DFT results

| Crystal | Space group | Functional | K_R (300 K, MLIP) [GPa] |
|---|---|---|---|
| LaPdCu2 | Pmma | a learned potential, Reuss's bound at 300 K, on a structure that the potential relaxed and DFT didn't | 92.5 |
| GaCuNiSc | F-43m | a learned potential, Reuss's bound at 300 K, on a structure that the potential relaxed and DFT didn't | 119.4 |
| Zn5Ir2Mg | P4/mmm | a learned potential, Reuss's bound at 300 K, on a structure that the potential relaxed and DFT didn't | 133.2 |
| trirutile-type Al2TeO6 | - | a learned potential, Reuss's bound at 300 K, on a structure that the potential relaxed and DFT didn't | 227.7 |
| IrRhPtBiO6 | P2/m | a learned potential, Reuss's bound at 300 K, on a structure that the potential relaxed and DFT didn't | 214.8 |
| CoNi3O4 | I4/mmm | a learned potential, Reuss's bound at 300 K, on a structure that the potential relaxed and DFT didn't | 201.0 |
| TiBeLiF7 | R3 | a learned potential, Reuss's bound at 300 K, on a structure that the potential relaxed and DFT didn't | 11.5 |
| GaZn4AgCu4 | P4/m | a learned potential, Reuss's bound at 300 K, on a structure that the potential relaxed and DFT didn't | 110.2 |
| ZnTc4W2Hf3 | P4/mmm | a learned potential, Reuss's bound at 300 K, on a structure that the potential relaxed and DFT didn't | 203.0 |
| NiZnP2 | P-3m1 | a learned potential, Reuss's bound at 300 K, on a structure that the potential relaxed and DFT didn't | 111.7 |